| Formula | Space group | System | Theory | Remark | Result |
|---|---|---|---|---|---|
| amorphous SiO₂ surface at a coverage of 4.1 OH per nm² | - | C atom (in C12H33HfN4; bonded to 3 H and N; C-N 1.44 Å; one of 3 alike) of reacted Hf(NEtMe)4 (turned into C12H33HfN4 (with H from the slab, on O)), surface concentration Γ = 0.69 nm⁻² | r²SCAN ΔSCF on r²SCAN+rVV10 geometries | not checked against measurements; one small patch, and a learned potential made the glass; the surface is metastable, as it has a lower form; other products may be lower | C 1s binding energy shift vs. C bound to 3 H and N in gaseous TEMAH -0.90 eV; initial-state C 1s CLS (ref. C bound to 3 H and N in TEMAH gas) -0.23 eV; screening contribution to the C 1s binding energy shift with respect to C bound to 3 H and N in gaseous TEMAH -0.67 eV |
| aqueous-phase Al–N bond scission in the AlN cluster model Al(OH)₂(H₂O)-NHAl(OH)₂(H₂O) by HO₂⁻ without O–O cleavage in the anion | - | 3 additional explicit water molecules, 1 M etchant, pathway in which the metal first binds the incoming group | ωB97M-V/C-PCM//B3LYP-D4 | this method missed its lab check; the metal has fewer neighbors than in many solids, so may react far more easily than its film; the metal may hold too few waters; ωB97M-V's barriers on metals are below measured ones; forms with a further bridge, which can be much lower, were left out | Gibbs free energy barrier at 25 °C (largest rise from the reactants or any preceding minimum) 59.9 kJ/mol; log10 of the per-bond transition state theory rate in s⁻¹ at 25 °C in 1 M etchant 2.3 |
| Cl-adsorbed Pt(110) (θ = 13.8 Cl/nm², initially adsorbate-free surface) | - | in-plane supercell area: 0.87 nm2 | RPBE//r²SCAN+rVV10 | a rebuilt layer, which a real surface needn't reach; its electronic state is in doubt; r2SCAN+rVV10 missed its lab check on level shifts; r2SCAN+rVV10's magnetism here may be an artefact | Φ 7.07 eV; change in work function from the unmodified surface 1.95 eV |
| the gas-phase dissociative ionization e⁻ + ZrCl4(py) → ZrCl4⁺ + pyridine + 2 e⁻ | - | py: pyridine | B2GP-PLYP-D3(BJ)//ωB97X-D3(BJ) | not checked against measurements | 0 K thermochemical threshold energy 12.37 eV |
| the gas-phase oxidative addition CuCl + NH3 → CuH(NH2)Cl | - | - | ωB97M-V//ωB97X-D3(BJ) | - | Eckart tunneling coefficient at the highest-lying TS of the triplet channel at 100 °C 9; Eckart tunneling coefficient at the highest-lying TS of the triplet channel at 200 °C 3.3; Eckart tunneling coefficient at the highest-lying TS of the triplet channel at 300 °C 2.2; Eckart tunneling coefficient at the highest-lying TS of the triplet channel at 400 °C 1.7 |
| perovskite cell of 4 SrTiO₃ units with 1 of its titanium atoms replaced by zirconium | - | coherently strained (001) film, biaxial ε∥ = -1%, P1 symmetry | r²SCAN+rVV10 | not checked against measurements; for one orientation of the dopants | maximum oxygen offset with respect to its site in the ideal structure 0.41 Å |
| Co native oxide surface model: wurtzite CoO(0001), 5.7 OH/nm², all bridging | - | reaction MoOF4 → MoOF3* + F*, 1.40 nm² periodic slab model | rev-vdW-DF2//r²SCAN+rVV10 | r2SCAN+rVV10 missed its lab check on barriers; a higher saddle may lie on the way; includes a rearrangement of the surface; other bonds change too; this method nearly closes the oxide's gap | Ea from the adsorbed state 0.65 eV |
| Zn_Al at the Σ3 (112)[1-10] STGB in CsCl-type NiAl | - | 1 solute atom per 0.80 nm² | RPBE | not checked against measurements | E_seg,min (from a substitutional site in bulk NiAl, negative if bound) -0.17 eV |
| tantalum (Ta) | #229 | freestanding [100]-oriented nanowire, 0.65 nm in diameter,, 6-atom repeat unit, axial transport at 300 K | PBEsol + non-self-consistent spin-orbit coupling on rescaled r²SCAN geometries | not checked against measurements | ballistic conductance Gb 7.34 G₀; area-specific ballistic conductance G_bal/A 1.76 ×10¹⁵ S/m²; ballistic conductance per unit area relative to bulk 0.944; conductivity ratio σ/σ_bulk assuming equal, constant relaxation times 0.760 |
| rutile TiO2 with 2 Al for Ti and 1 O vacancy in 16 formula units | - | lowest arrangement found, (110) film at -2% biaxial strain, space group Fmm2, the ideal rutile cell's axes a ≤ b, single domain at 0 K and fixed strain | GGA-PBEsol | the same calculation in r2SCAN+rVV10 missed its lab check; the rutile cell can't hold a distortion that may lower it; for one orientation of the dopants; undoped rutile TiO2 comes out much too soft | min. principal dielectric constant (static) 36.3; middle eigenvalue of the static dielectric tensor 36.4; maximum principal static relative permittivity 131 |
| CF₂/wurtzite ZnO(10-10) adsorption system, fluorinated surface with 11.9 fluorine atoms/nm² | - | associative (non-dissociative) adsorption at 0.75 nm⁻² | r²SCAN+rVV10 | the surface is metastable, as it has a lower form; at best metastable, as a reacted form is lower in r2SCAN+rVV10; a bond of the surface opens | E_def(surface) 2.40 eV; deformation energy of the adsorbate 0.31 eV; interaction energy between the distorted adsorbate and distorted surface -4.71 eV; non-local dispersion part of the adsorption energy -0.26 eV; ΔE_ZPE on adsorption 0.10 eV; highest-frequency harmonic mode of the adsorbate 1075 1/cm |
| Ir(111), with a quarter layer of O in fcc hollows (2×2) | - | surface Ir atom (bonded to H and 9 Ir; 1.2 Å below the adsorbate-free surface's top heavy atom; one of 2 alike) beside intact adsorbed ZrCp(NMe2)3, coverage 0.98 per nm² | r²SCAN on r²SCAN+rVV10 geometries | - | Q_Bader of Ir (ground state) -0.04 e; net Bader charge of the core-ionized iridium atom, core-hole charge included -0.21 e |
| ordered Hf₀.₅Zr₀.₅O₂ | #7 | Sr-for-Hf substitution neighboring an interstitial H atom, polar orthorhombic phase, Hf and Zr in alternate (001) planes, charge -3, C1 symmetry, local vibrational mode: the 3rd highest of 3 | HSE06 at r²SCAN's lattice | - | mode frequency (harmonic) 1133 1/cm |
| nickel disilicide (NiSi₂) | #225 | suspended (111)-oriented film, 0.93 nm in thickness,, 9 atomic planes, both surfaces ending in Si 0.78 Å above the adjacent Ni plane as cut | r²SCAN | not checked against measurements | excess energy with respect to bulk at 0 K 0.196 eV/atom; surface excess energy based on nominal area at 0 K 1.12 J/m2 |
| amorphous In-Zn-O with In:Zn = 2:1 | - | O atom (bonded to 4 In; 3.63 Å from the defect) at an O vacancy holding one H (charge -1; as H on metal; the missing O was bonded to 3 In and 1 Zn; nearest metals Zn at 1.8 Å, In at 1.8 Å, In at 2.2 Å, Zn at 2.9 Å and In at 3.2 Å) | r²SCAN | such values missed their lab check; a learned potential made the glass; it may ionize in a larger cell; metals trap two of the electrons, and in HSE06 such forms are almost never as stable as charge +1 | ¹⁷O quadrupole coupling C_Q (eQV_zz/h) -1.35 MHz; quadrupolar asymmetry parameter ηQ 0.83 |
| gas-phase dissociative electron attachment e⁻ + TiCl(OEt) → TiCl + OEt⁻ | - | - | r²SCAN-D4//ωB97X-D3(BJ) | not checked against measurements | 0 K thermochemical threshold energy 3.16 eV |
| amorphous In-Ga-Zn oxide (In:Ga:Zn = 3:1:2) | - | hydroxyl's O at interstitial H (charge +1) | r²SCAN with a full core hole | such values missed their lab check; a learned potential made the glass; some sites include a lasting rearrangement of the glass | site-averaged O K-edge XANES onset energy (16 sites, 0.25 Mb cross-section criterion, 1 eV broadening, energy scale aligned with the measured ZnO peak) 533.44 eV; min E_onset of the O K edge (16 sites, σ_abs = 0.25 Mb, broadening 1 eV, aligned to exp. ZnO peak) 532.97 eV; max E_onset of the O K edge (16 sites, σ_abs = 0.25 Mb, broadening 1 eV, aligned to exp. ZnO peak) 534.11 eV; 1σ spread in the O K-edge onset energy across 16 sites 0.34 eV; mean O K-edge absorption threshold energy over the 6 sites coordinated to 2 In and 1 Zn (defined at 0.25 Mb, 1 eV broadening, energy axis calibrated on the measured ZnO peak) 533.35 eV; mean O K-edge absorption onset over the 3 sites bonded to 3 In (cross-section threshold 0.25 Mb, 1 eV broadening, calibrated to the measured ZnO peak) 533.23 eV |
| SiH₂I₂* dissociation to SiHI₂* + H* over Si-terminated TiSi(210) (lattice constants b < c < a) | - | - | harmonic transition-state theory on r²SCAN+rVV10//rev-vdW-DF2 | the same calculation in rev-vdW-DF2 missed its lab check on barriers; a bond is so stretched that an adsorbate may be little more than its pieces; it probably has a faster way to split | log10 of the site-normalized backward rate constant in s⁻¹ at unit coverages, 300 °C 10.0 |
| clean (110)-oriented molybdenum surface | - | one impact of a neutral 25 eV Cl atom, incident along the normal, on a line that passes 0.87 Å from Mo at the top and 0.84 Å from Mo 2.1 Å below the top, slab at 0 K, at the moment of the greatest force on the projectile | PBEsol on r²SCAN geometries | not checked against measurements; one trajectory, not a mean | system potential energy measured from that of the unperturbed target and the free projectile 10.49 eV |
| bare α-Al2O3(0001) | - | surface Al atom (bonded to 3 O, and to O of the adsorbate; 0.5 Å above the adsorbate-free surface's top heavy atom) beside intact adsorbed CO2, coverage 0.73 per nm² | r²SCAN+rVV10 | - | shortest Al-O bond distance 1.70 Å; distance from Al to its farthest bonded O neighbor 1.89 Å; surface–adsorbate Al–O bond length 1.87 Å |
| product complex of the gas-phase protolysis RuCp2 + HI → RuCpI + CpH | - | spin multiplicity 1 | ωB97M-V//ωB97X-D3(BJ) | not checked against measurements | relative enthalpy ΔH at 298 K (isolated reactants taken as zero) 21.9 kJ/mol |
| gas-phase ion-pair formation e⁻ + AlMe2(SiMe3) → AlMe(SiMe3)⁺ + CH3⁻ + e⁻ | - | - | B2GP-PLYP-D3(BJ)//ωB97X-D3(BJ) | not checked against measurements | 0 K thermochemical threshold energy 9.00 eV |
| gas-phase reaction ZrCl3(NEt2) → ZrHCl3 + EtN=CHMe | - | - | transition-state theory on ωB97M-V//PBE0-D3(BJ) | not checked against measurements; the saddle lies below the separated products | lg(k∞/s⁻¹) at T = 200 °C -5.7; lg(k∞/s⁻¹) at T = 300 °C -2.4; lg(k∞/s⁻¹) at T = 400 °C 0.0 |
| aluminum nitride (AlN) | - | interstitial N, charge 0, spin 1/2, about Cs symmetry, nucleus: N with 4 Al at 1.85 to 1.92 Å, 3.72 Å from the atom with the most spin, mean of 2 alike | HSE | - | ¹⁴N principal hyperfine coupling constant (smallest in magnitude) 2.56 MHz; intermediate-magnitude principal value of the ¹⁴N hyperfine tensor 2.59 MHz; principal ¹⁴N hyperfine coupling constant of largest magnitude 5.99 MHz; core-polarization contribution to the ¹⁴N isotropic hyperfine coupling constant -0.96 MHz |